| crystal | space group | system | method | theoretical energy band gap [eV] |
|---|---|---|---|---|
| Bi1 Sb1 Se1 Te2 | C2, monoclinic | at 3 GPa | B3LYP | 0.00 |
| double perovskite Ba2MgUO6 | - | (111) biaxial strain, ε = +3% | HSE06 | 3.86 |
| Bi1 Na1 O6 Sr1 Zr1 | F-43m, cubic | - | HSE06 | 3.22 |
| C2H2N4O12 | P21/c, monoclinic | under biaxial strain of +2.4% in the (010) plane, other dimensions fixed | HSE06+D3(BJ) | 6.00 |